CdSe(0001)/VNi2 interface; r2SCAN with HSE06 band edges (remark: this method failed its lab check); barrier height Φ_Bn: -0.10 eV; barrier height Φ_Bp: 1.51 eV
AgBr(111) [Fm-3m]/TlBiS2(0001) [R-3m] stack; r2SCAN+rVV10 with HSE06 band edges; band offset VBM(AgBr) − VBM(TlBiS2): -0.62 eV
InAs(100) [F-43m]/YInO3(10-10) [P63cm] stack; r2SCAN+rVV10 with HSE06 band edges; band offset VBM(InAs) − VBM(YInO3): 2.59 eV; band offset CBM(InAs) − CBM(YInO3): -0.69 eV
Ga0.25Al0.75Sb/Ga0.25In0.75As heterojunction, coherently strained to (001)-oriented AlP0.0625Sb0.9375; HSE06 with spin–orbit coupling; band offset CBM(In0.75Ga0.25As) − CBM(Al0.75Ga0.25Sb): -1.395 eV; band offset VBM(Al0.75Ga0.25Sb) − VBM(In0.75Ga0.25As): 0.195 eV; calculated band gap E_g of Ga0.25Al0.75Sb: 1.369 eV; calculated band gap E_g of Ga0.25In0.75As: 0.169 eV
Zr(0001) [P63/mmc]/SrMg2As2(0001) [P-3m1] stack; r2SCAN+rVV10 (remark: this method failed a lab check: work of separation); interfacial work of separation: 1.59 J/m^2
monolayer MoTe2 on Ru(11-20); r2SCAN+rVV10; rigid work of separation: 1.858 J/m^2; height of the monolayer above the substrate surface: 2.434 Å; WF of the contact: 4.464 eV; vacuum level shift on adding the 2D layer: -0.121 eV
Rh(111)/Si3N4(0001) (β-silicon nitride structure) interface; r2SCAN+rVV10 (remark: this method failed its lab check); interfacial work of separation: 2.71 J/m^2; metal–substrate work of adhesion W_a (not exceeding 2σ_metal): 2.71 J/m^2; equilibrium wetting angle θ_eq: 89 °
Fm-3m Cu(111) on Cmcm Ca3VN3(010); r2SCAN+rVV10 (remark: this method failed a lab check: work of separation); interfacial work of separation: 1.25 J/m^2
crystalline Nb on top of amorphous HfO2, interfacial oxygen 7 nm⁻²; r2SCAN with HSE06 band edges (remark: a learned potential made the glass; doubtful); barrier height Φ_Bp: 3.825 eV
Si(100)/NiSi interface, with S segregation; r2SCAN with HSE06 band edges (remark: this method failed its lab check); barrier height Φ_Bn: 0.42 eV; barrier height Φ_Bp: 0.70 eV
crystalline Ta3ScN4 on top of amorphous Al2O3, interfacial oxygen 7 nm⁻²; r2SCAN (remark: a learned potential made the glass; this method failed its lab check); gate electrode EWF: 5.324 eV
Nb3Ga on top of amorphous HfO2; r2SCAN (remark: a learned potential made the glass); vacuum WF of the gate electrode with the dielectric removed: 3.977 eV; unrelaxed work of adhesion: 2.292 J/m^2